{"formula": "tetragonal Al₅NP₄", "sg": "I4̄", "case": "neutral phosphorus-on-aluminum antisite (next to 4 P), 30-atom supercell, referenced to the pure elements", "xc": "r2SCAN meta-GGA", "E_form [eV]": 3.42}
{"formula": "monoclinic Ba₂SrReO₆", "sg": "C2/m", "case": "neutral oxygen self-interstitial, 30-atom supercell, referenced to the pure elements", "xc": "DFT (PBEsol)", "E_form [eV]": -1.11}
{"formula": "AuGeAs2", "sg": "I-42d", "case": "neutral As vacancy, 32-atom cell, from the pure elements", "xc": "r2SCAN meta-GGA", "E_form [eV]": 1.48}
{"formula": "CaTlTeI", "sg": "R3m", "case": "neutral Te vacancy, 28-atom cell, from the pure elements", "xc": "SevenNet-l3i5 (machine-learned potential)", "remark": "doubtful: it includes the strain energy of another functional's geometry", "E_form [eV]": 2.29}
{"formula": "monoclinic Mg₂Cd₃SSe₄", "sg": "Cm", "case": "neutral sulfur self-interstitial, 30-atom supercell, referenced to the pure elements", "xc": "revTPSS", "remark": "doubtful: it includes the strain energy of another functional's geometry", "E_form [eV]": 0.92}
{"formula": "Cs2AgF5", "sg": "P4/mmm", "case": "neutral F vacancy (5-fold site), 32-atom cell, from the pure elements", "xc": "SevenNet-l3i5 (machine-learned potential)", "remark": "doubtful: it relaxed to a cell whose proportions differ from the given one's by over 8%", "E_form [eV]": 1.36}
{"formula": "trigonal B₆PAs₃Sb₂", "sg": "P3m1", "case": "neutral oxygen interstitial, 48-atom supercell, referenced to the pure elements", "xc": "DFT-LDA", "remark": "doubtful: it includes the strain energy of another functional's geometry", "E_form [eV]": -2.51}
{"formula": "triclinic Si₇Ge₂Sn₅", "sg": "P1", "case": "neutral silicon-on-tin antisite (site 3 of 5), 42-atom supercell, referenced to the pure elements", "xc": "vdW-DF-cx", "remark": "doubtful: it includes the strain energy of another functional's geometry", "E_form [eV]": -0.03}
{"formula": "tetragonal Zr₂NbAu", "sg": "P4/mmm", "case": "neutral gold-on-niobium antisite, 32-atom supercell, referenced to the pure elements", "xc": "DFT-LDA", "remark": "doubtful: it includes the strain energy of another functional's geometry", "E_form [eV]": -0.79}
{"formula": "monoclinic Ba₂Ir₃O₈", "sg": "C2/m", "case": "neutral iridium self-interstitial, 26-atom supercell, referenced to the pure elements", "xc": "SevenNet-0 (machine-learned potential)", "E_form [eV]": 3.45}
{"formula": "trigonal Sc₃Ru₂In₃", "sg": "P31m", "case": "neutral scandium monovacancy, 24-atom supercell, referenced to the pure elements", "xc": "HSE06 hybrid DFT", "remark": "doubtful: it includes the strain energy of another functional's geometry", "E_form [eV]": 3.54}
{"formula": "tetragonal Sc₂PtPd", "sg": "P4/mmm", "case": "neutral palladium monovacancy, 32-atom supercell, referenced to the pure elements", "xc": "r2SCAN+SOC", "E_form [eV]": 1.75}
{"formula": "orthorhombic In₃PAsSb", "sg": "Pmm2", "case": "neutral antimony-on-arsenic antisite (site 1 of 2), 24-atom supercell, referenced to the pure elements", "xc": "r2SCAN meta-GGA", "E_form [eV]": 0.41}
{"formula": "orthorhombic LaScNi₁₀", "sg": "Pmmm", "case": "neutral lanthanum-on-nickel antisite (site 1 of 5), 24-atom supercell, referenced to the pure elements", "xc": "MACE-MPA-0 (machine-learned potential)", "E_form [eV]": 1.34}
{"formula": "YNi3Si2", "sg": "P63/mmc", "case": "neutral Si vacancy, 36-atom cell, from the pure elements", "xc": "r2SCAN-L", "remark": "doubtful: it includes the strain energy of another functional's geometry", "E_form [eV]": 2.53}
{"formula": "triclinic K₂Sb₂SeTe₃", "sg": "P1", "case": "neutral antimony monovacancy (site 1 of 2), 32-atom supercell, referenced to the pure elements", "xc": "HSE06 hybrid DFT", "remark": "doubtful: it includes the strain energy of another functional's geometry", "E_form [eV]": 1.95}